Calculated properties

1. CuBeP (P4/nmm, no. 129): HSEsol E_form -0.27 eV per atom
2. NaLaTi2O6 (sodium lanthanum titanate) (R32, no. 155): HSE06 calculated band-gap energy 3.64 eV
3. Cs2Ti(TeO3)3 (P6_3/m, no. 176): r2SCANh calculated band-gap energy 3.79 eV
4. AgFe3O6 (C2/m, no. 12): r2SCAN+U net magnetization 0.30 μ_B/atom